Calculated properties

When F-43m SiGe(110) on Pna21 MgSiN2(010), fit 2 is calculated with r²SCAN+rVV10 with HSE06 band edges, the valence offset (film less substrate) is 2.83 eV and the conduction offset (film less substrate) is -1.75 eV.
We ran r²SCAN+rVV10 on Fm-3m RbI(100) grown on Fd-3m Si(100), fit 3 and found that its work of separation is 0.326 J/m², its shortest distance across is 3.04 Å and its interface dipole is -2.40 eV.
When a Hg0.125Zn0.4375Cd0.4375S0.4375Te0.5625/Hg0.125Mg0.875S0.25Se0.4375Te0.3125 heterostructure, (001) orientation, at the in-plane lattice constant of ZnTe is calculated with HSE06+SOC, the electron barrier from the first layer into the second is 0.273 eV, the hole barrier from the first layer into the second is 0.624 eV, the theoretical first layer's gap is 1.24 eV and the theoretical second layer's gap is 2.14 eV.
When C2/m Nb2Se(100) on Pm-3m BaSnO3(110) is calculated with r²SCAN+rVV10 with HSE06 band edges (remark: this method failed a lab check: a barrier's change between two metals on one substrate), the electron barrier is -0.726 eV and the hole barrier is 3.31 eV.